Task: estimate the r²SCAN result for K2MgO2 (No. 72).
Answer: energy above hull 11 meV/atom, cohesive energy 3.71 eV/atom and density 2.65 g/cm³